DFT results

CoSi2 in Fm-3m, randomly placed interstitial C atoms, 2.9 per 100 lattice sites, begun near sites of Co, with those atoms pushed between the sites instead | DFT (PBEsol) | DOS at EF: 0.25 states/(eV atom)
amorphous solid W72N18O10, liquid-quenched | LDA on PBEsol geometries (remark: a learned potential made the glass) | density of states at the Fermi energy N(EF): 0.54 states/(eV atom)
Pd2Al3 in P-3m1, free-standing 1.9 nm thick (10-10) film, 16 atomic layers, both faces Al-terminated | PBEsol on rescaled r²SCAN geometries | DOS at EF: 0.233 states/(eV atom)
titanium silicide TiSi2 in Fddd, isolated 3.1 nm thick (111) slab, a < b < c, 50 atomic layers thick, both surfaces Si-terminated, cut 0.28 Å above the next Si plane | RPBE on rescaled r²SCAN geometries (remark: partly reconstructed from the ideal cut) | DOS at EF: 0.445 states/(eV atom)
Ru2Al3 in I4/mmm, free-standing 1.26 nm thick (101) film, 21 atomic layers, both faces Al-terminated and cut 0.58 Å above the next Al layer | RPBE on rescaled r²SCAN geometries | DOS at EF: 0.336 states/(eV atom)
Co in Fm-3m, freestanding [110]-oriented nanowire, 0.99 nm in diameter,, 18 atoms per unit cell | r²SCAN on rescaled PBEsol geometries (remark: a lower magnetic state may have been missed) | DOS at EF: 0.788 states/(eV atom)
ZrN in Fm-3m, randomly placed Ta atoms on Zr sites, 2.9 per 100 lattice sites, or 6% of the Zr sites | r²SCAN on PBEsol geometries | DOS at EF: 0.29 states/(eV atom)
Al3Ir intermetallic in P6_3/mmc, freestanding [10-10]-oriented nanowire, 0.46 nm in diameter,, 8 atoms per unit cell, composition Al6Ir2 | PBEsol + non-self-consistent spin-orbit coupling on rescaled r²SCAN geometries (remark: partly reconstructed from the ideal cut; run without spin, though it may be magnetic) | DOS at EF: 0.961 states/(eV atom)
IrAl in Pm-3m, randomly placed interstitial N atoms, 11.8 per 100 lattice sites, begun on the site that a DFT search chose | LDA on PBEsol geometries (remark: the interstitials may not be on their most stable site; many interstitials left their starting site; not fully relaxed) | DOS at EF: 0.23 states/(eV atom)
Os2Al3 intermetallic in I4/mmm, isolated 1.27 nm thick (101) slab, 21 atomic layers, symmetric Al termination, as-cut d12 = 0.59 Å to the subsurface Al layer | PBEsol on rescaled r²SCAN geometries (remark: functionals differ widely on its moments) | DOS at EF: 0.539 states/(eV atom)
Ta in Im-3m, random substitution of tantalum by iodine, N_defects/N_sites = 6.0/100 | r²SCAN on PBEsol geometries | DOS at EF: 1.0 states/(eV atom)
amorphous Ru60Al15C25, melt-quenched | LDA on PBEsol geometries (remark: some light atoms bonded to each other; not fully relaxed; a learned potential made the glass) | density of states at the Fermi energy N(EF): 0.70 states/(eV atom)